r2SCAN+rVV10 run on PbCdSe2 [P3m1] finished: magnetization M = 0.00 μ_B/atom
DFT (r2SCAN) run on KAlO2 [No. 33] finished: magnetization M = 0.00 μ_B/atom
DFT (r2SCAN) run on AlAcO3 [No. 221] finished: magnetization M = 0.00 μ_B/atom
hybrid DFT (HSE06) run on Cs2Mo3O10 [No. 15] finished: magnetization M = 0.00 μ_B/atom
DFT (r2SCAN) run on BaY2ThO6 [No. 164] finished: magnetization M = 0.00 μ_B/atom
r2SCAN+U run on Rb2NaTiF6 [No. 71] (remark: the magnetic order is undecided) finished: magnetization M = 0.10 μ_B/atom
DFT (PBE) run on SrRu2C2 [I4/mmm] finished: magnetization M = 0.00 μ_B/atom
r2SCANh run on BaNd2ZnS5 [No. 140] (remark: 4f moments left out) finished: magnetization M = 0.00 μ_B/atom
r2SCAN+D4 run on O [No. 148] finished: magnetization M = 0.00 μ_B/atom
DFT (r2SCAN) run on Nb6TcAu [No. 200] finished: magnetization M = 0.00 μ_B/atom
DFT (r2SCAN) run on K2CdSnTe4 [I-42m] finished: magnetization M = 0.00 μ_B/atom
r2SCAN+U run on MnFeF5 [No. 46] finished: magnetization M = 0.00 μ_B/atom
DFT (r2SCAN) run on CeNiP [No. 194] finished: magnetization M = 0.32 μ_B/atom
DFT (r2SCAN) run on AuSn2 [No. 205] finished: magnetization M = 0.00 μ_B/atom
DFT (PBE) run on KFeO2 [No. 33] finished: magnetization M = 0.00 μ_B/atom
DFT (r2SCAN) run on ScAuGe [No. 189] finished: magnetization M = 0.00 μ_B/atom
DFT (r2SCAN) run on LuPdAl [No. 189] finished: magnetization M = 0.00 μ_B/atom
r2SCAN+U run on Ba3FeO5 [Ibam] finished: magnetization M = 0.00 μ_B/atom
DFT (r2SCAN) run on ZrTaAlB6 [No. 187] finished: magnetization M = 0.00 μ_B/atom
hybrid DFT (HSE06) run on TlGaO2 [No. 155] finished: magnetization M = 0.00 μ_B/atom
DFT (r2SCAN) run on Mg4MnO5 [No. 87] finished: magnetization M = 0.00 μ_B/atom
r2SCAN+U run on Rb2KNiF6 [No. 139] (remark: the magnetic order is undecided) finished: magnetization M = 0.10 μ_B/atom
DFT (PBE) run on Gd5Si2Sb2 [No. 64] finished: magnetization M = 4.06 μ_B/atom
r2SCAN+U run on Cs3CoO3(O3) [No. 46] finished: magnetization M = 0.00 μ_B/atom